DFT (PBE) run on VZr2CN2 in P3m1, trigonal finished: formation energy per atom = -1.24 eV per atom
DFT (PBE) run on BiBa2NbO6 in P4/mmm finished: formation energy per atom = -2.33 eV per atom
PET-OMAD-S (machine-learned potential) run on TiTa in Cmmm, orthorhombic finished: formation energy per atom = 0.05 eV per atom
PET-MAD-S 1.6 (machine-learned potential) run on HfVNbN3 in Imm2, orthorhombic finished: formation energy per atom = -1.41 eV per atom
r2SCAN meta-GGA run on InScO3 in Pm-3m, cubic (remark: doubtful) finished: formation energy per atom = -1.99 eV per atom
SevenNet-l3i5+D3(BJ) (machine-learned potential) run on Mg4HgO5 in Immm, orthorhombic finished: formation energy per atom = -2.21 eV per atom
MACE-MPA-0 (machine-learned potential) run on Ag6AlSb in Pmm2, orthorhombic finished: formation energy per atom = 0.00 eV per atom
SevenNet-l3i5 (machine-learned potential) run on Li4GeS3O in Cmc2_1, orthorhombic finished: formation energy per atom = -1.22 eV per atom
DFT (PBE) run on V6Mn2Fe9B5 in Cm finished: formation energy per atom = -0.25 eV per atom
DFT (PBEsol) run on Hf6C5 in C2/m, monoclinic finished: formation energy per atom = -0.96 eV per atom
r2SCAN meta-GGA run on GeSi5N8 in Pm, monoclinic (remark: doubtful) finished: formation energy per atom = -1.13 eV per atom
PET-OMat-S (machine-learned potential) run on PdCoSi in P-62m, hexagonal finished: formation energy per atom = -0.51 eV per atom
DFT (PBE) run on CoMgF4 in Cmmm, orthorhombic finished: formation energy per atom = -2.60 eV per atom
DFT-LDA run on GaB2N3 in P3m1, trigonal (remark: doubtful: it includes the strain energy of another functional's geometry) finished: formation energy per atom = -0.95 eV per atom
PET-OMAD-S (machine-learned potential) run on Y3Sc4N7 in C2/m, C2/m order with 52% unlike pairs finished: formation energy per atom = -1.95 eV per atom
DFT (PBEsol) run on Si5C2Ge2Sn in R3m, rhombohedral finished: formation energy per atom = 0.45 eV per atom
DFT-LDA run on rutile-type tungsten dioxide (remark: doubtful: it includes the strain energy of another functional's geometry) finished: formation energy per atom = -2.30 eV per atom [experimental value: WO2 (P21/c): formation enthalpy = -589.9 kJ/mol (298 K)]
DFT (PBEsol) run on Li8GeO6 in R-3, rhombohedral finished: formation energy per atom = -1.95 eV per atom
PBE+D3(BJ) run on SnZr2MoS8 in P3m1, trigonal finished: formation energy per atom = -1.08 eV per atom
r2SCAN meta-GGA run on BaCaHf2O6 in P4/mmm, tetragonal finished: formation energy per atom = -3.56 eV per atom
PET-OMat-S (machine-learned potential) run on vanadium diselenide (VSe2), two-dimensional structure finished: formation energy per atom = -0.70 eV per atom
rSCAN run on In5AlSb6 in Cm, monoclinic (remark: doubtful: it includes the strain energy of another functional's geometry) finished: formation energy per atom = -0.24 eV per atom
DFT (PBEsol) run on BaSrRu2O6 in Imm2, orthorhombic finished: formation energy per atom = -1.87 eV per atom
WC run on AlWCP in P3m1, trigonal (remark: doubtful: it includes the strain energy of another functional's geometry) finished: formation energy per atom = 0.21 eV per atom
MACE-MPA-0 (machine-learned potential) run on CsH2PO3Te in Cm, monoclinic finished: formation energy per atom = -1.50 eV per atom
PBEsol+D3(BJ) run on In2PAs in Pmn2_1, orthorhombic finished: formation energy per atom = -0.14 eV per atom
DFT (PBE) run on MgYAuSn in F-43m, cubic finished: formation energy per atom = -0.60 eV per atom
r2SCAN meta-GGA run on InGaTe2 in P-6m2, hexagonal (remark: doubtful: it includes the strain energy of another functional's geometry) finished: formation energy per atom = -0.43 eV per atom
MACE-MPA-0 (machine-learned potential) run on FePS3 in C2/m (remark: not the ground state; doubtful: it includes the strain energy of another functional's geometry) finished: formation energy per atom = -0.23 eV per atom
PET-MAD-S 1.6 (machine-learned potential) run on Li5AgCl6 in C2/m, monoclinic finished: formation energy per atom = -1.84 eV per atom
PBE+U run on Ag2MnSi2O6 in Fdd2, orthorhombic finished: formation energy per atom = -2.20 eV per atom
DFT (PBE) run on magnesium ferrite (MgFe2O4) in I4_1/amd, tetragonal finished: formation energy per atom = -1.62 eV per atom [experimental value: MgFe2O4 (Fd-3m): formation enthalpy = -349.9 kcal/mol, or -2.168 eV/atom (298 K)]